Simulation summary

According to BEEF-vdW, hexagonal AlNiYb(101̄0) surface [P6̄2m, hexagonal] (d_slab = 11.4 Å) (remark: doubtful: it includes the strain energy of another functional's geometry) has a surface energy of 1.1 J/m2.
According to r2SCAN meta-GGA, tetragonal MoNbO₅ [P4/nmm, tetragonal] has a density of states within about 0.4 eV of the Fermi level of 0.315 states/eV per atom.
According to HSE06 hybrid DFT, Co3N [P6322] has a density of states within about 0.4 eV of the Fermi level of 0.287 states/eV per atom, a spin polarisation near the Fermi level of 49.46 % and a largest spin moment on one atom of 1.766 μB.
According to HSE06 hybrid DFT, Ga substituting for Zn in Sc4AgZn2In [R-3m] (1 in 8) (remark: doubtful: it includes the strain energy of another functional's geometry) has a substitution energy of -0.5 eV.
At the TASK level, trigonal In₂GeSTe₂ [P3m1, trigonal] shows a density of states within about 0.4 eV of the Fermi level of 0.217 states/eV per atom.
According to DFT (PBEsol), a neutral missing Pd atom (VPd) (next to 2 Mn and 10 Pd) in tetragonal Pd₈Mn [I4/mmm, tetragonal] (27-atom supercell) has a mean outward shift of the defect site's first shell of neighbours of -0.038 Å and a largest shift of a host atom of 0.064 Å.
According to HISS, a Si dopant on an As site (SiAs) in tetragonal Pd₅MnAs [P4/mmm, tetragonal] (substituted fraction x = 1/4) has a density of states within about 0.4 eV of the Fermi level of 0.227 states/eV per atom, a spin polarisation near the Fermi level of 13.96 %, a net spin moment of the cell of 18.82 μB and a largest spin moment on one atom of 4.609 μB.
At the optB88-vdW level, Pt on a lattice site (PtAg) in 3C-metallic silver (with 3.7% platinum) (remark: doubtful) shows a density of states within about 0.4 eV of the Fermi level of 0.334 states/eV per atom.
According to HSE06 hybrid DFT, a neutral missing S atom (VS) (site 4 of 4) in a sheet of PtHf₃S₈ (36-atom supercell) (remark: doubtful) has an electron affinity of 4.7 eV.
According to HISS, the (0001) surface of IrPd3As8 [R-3] (10.4 Å film) has a calculated band gap of 0.0 eV.
At the DFT (PBEsol) level, orthorhombic PtPd₃Zr₂Si₄ [C222, orthorhombic] shows a formation energy of -0.9 eV/atom.
At the r2SCAN+D3(BJ)-ATM level, a sheet of monoclinic MoWS₃Se [Cm, monoclinic] (3 monolayers) (remark: doubtful) shows an ionization energy of 5.8 eV.
According to r2SCAN meta-GGA, monoclinic Al₂Ga₂Mn₃ [C2/m, monoclinic] has a formation energy of -0.2 eV/atom.
According to SCAN+rVV10, Sn substituting for Ga in Sc4Pd2AuGa [R-3m] (1 in 4) (remark: doubtful: it includes the strain energy of another functional's geometry) has a substitution energy of 0.0 eV.
According to HSE06 hybrid DFT, Ag7AuGa2Sb [Cm] has a calculated band gap of 0.0 eV.
At the r2SCAN+D3(BJ)-ATM level, the (101) surface of Rh5AgIn4 [P4/mmm] (9.4 Å film) shows a density of states within about 0.2 eV of the Fermi level of 0.555 states/eV per atom.
At the r2SCAN meta-GGA level, a (100) film of Ru₅Nb₃Ti₂ (~13 Å slab cut parallel to {211} of the cubic parent structure, with Co occupying the outermost Ru sites) shows a work function of 4.0 eV.
According to r2SCAN meta-GGA, a neutral missing Mg atom (VMg) in tetragonal AlZr₂Mg [I4/mmm, tetragonal] (32-atom supercell) has a density of states within about 0.4 eV of the Fermi level of 0.841 states/eV per atom.
According to HSEsol, Ba substituting for La in La2ScIr4Ga3 [C222] (1 in 6) has a density of states within about 0.4 eV of the Fermi level of 0.406 states/eV per atom.
According to r2SCAN meta-GGA, a Cu dopant on a Mg site (CuMg) (site 3 of 3) in monoclinic LaMg₉Ca₂ [C2/m, monoclinic] (substituted fraction x = 1/27) has a substitution energy of 0.3 eV.
At the PET-OMat-S (machine-learned potential) level, Pd2CoNiSn8 [I4/mmm] shows a volume of 22 Å³/atom.
At the r2SCAN+D4 level, the neutral O interstitial (Oᵢ) in trigonal HgRbCsF₆ [P3m1, trigonal] (27-atom simulation cell, with respect to the elemental phases) shows a formation energy of 1.6 eV.
According to HISS, tetragonal Mo₃NbTa₂(110) surface [P4/mmm, tetragonal] (d_slab = 6.8 Å) has a calculated band gap of 0.0 eV.
At the DFT-LDA level, the (010) surface of Au2GaSn2 [Cmc21] (6.5 Å film) (remark: doubtful: the k-mesh, or the interpolation on it, may be too coarse) shows a work function of 4.3 eV.
At the HSE06 hybrid DFT level, rhombohedral Ir₆Nb₇(101̄1) surface [R3̄m, rhombohedral] (d_slab = 4.5 Å) (remark: doubtful: it includes the strain energy of another functional's geometry) shows a surface energy of 2.9 J/m2.
At the HSE12s level, tetragonal Pd₄TaMg₃(110) surface [P4/mmm, tetragonal] (d_slab = 10.3 Å) shows a calculated band gap of 0.0 eV.
According to r2SCAN+SOC, a Zr dopant on a La site (ZrLa) in tetragonal PtLaBN [P4/nmm, tetragonal] (substituted fraction x = 1/8) has a substitution energy of 1.4 eV.
At the DFT (PBEsol) level, an Ag dopant on a Zn site (AgZn) in trigonal ZnCdTe₂ [P3m1, trigonal] (substituted fraction x = 1/9) shows a substitution energy of 1.1 eV.
At the MACE-MPA-0 (machine-learned potential) level, monoclinic Al₂Fe₂La₂C(010) surface [C2/m, monoclinic] (d_slab = 4.2 Å) shows a surface energy of 1.1 J/m2.
At the HSE06 hybrid DFT level, the neutral Xe interstitial (Xeᵢ) in monoclinic La₆P₃As₂Bi [C2/m, monoclinic] (36-atom simulation cell, with respect to the elemental phases) (remark: doubtful: it includes the strain energy of another functional's geometry) shows a formation energy of 5.4 eV.
According to DFT (PBEsol), triclinic AlPtW₃Mo₂Ti [P1, triclinic] has a density of states within about 0.4 eV of the Fermi level of 0.897 states/eV per atom, a shear modulus (Hill average) of 111.4 GPa, a Young's modulus (Hill average) of 291.9 GPa, a highest zone-centre vibration of the computed cell of 346.3 cm⁻¹, an energy of mixing from TiMo5PtAl and TiW5PtAl in the Pmm2 structure of 1.520 meV/atom and a Poisson's ratio (Hill average) of 0.310.
At the optB86b-vdW level, orthorhombic BiCuPd₁₄ [Amm2, orthorhombic] shows a density of states within about 0.4 eV of the Fermi level of 1.368 states/eV per atom.